Computed values

AlB2-type TiB₂ in P6/mmm; r2SCAN; density ρ 4.52 g/cm³; signed distance to the hull of all other phases (positive above) -258 meV/atom; E_coh 6.80 eV/atom; DOS at EF 0.12 per eV per atom [experiment: density 4.52 g/cm³ (hexagonal, theoretical density), cohesive energy 6.53 eV per atom (hexagonal, atomization energy from thermochemical data at 298 K)]
Mn1 Pt4 in Cmmm; r2SCAN; enthalpy of formation -0.42 eV/atom
Ca1 Cl3 K1 in Pm3̄m; r²SCAN+rVV10; density ρ 2.05 g/cm³; signed distance to the hull of all other phases (positive above) 67 meV/atom; E_coh 3.98 eV/atom [experiment: Ca1 Cl3 K1 (chlorocalcite, Pnma): density 2.155 g/cm³ (X-ray cell)]
Ag4 F7 Li1 in P1; r2SCAN; enthalpy of formation -1.58 eV/atom
Li5 Ni1 O4 in Aea2; r²SCAN+U; enthalpy of formation -1.77 eV/atom
Ba1 Cu2 O2 in I4₁/amd; r2SCAN; decomposition energy per O₂ released 3.64 eV per molecule; mass loss as O₂ in the first decomposition step 2.7 %
KLi2FeO3 in Cmcm; r²SCAN+U; enthalpy of formation -1.84 eV/atom
S3 Sb8(0001) surface in R3̄m; r²SCAN+rVV10; surface energy 0.22 J/m^2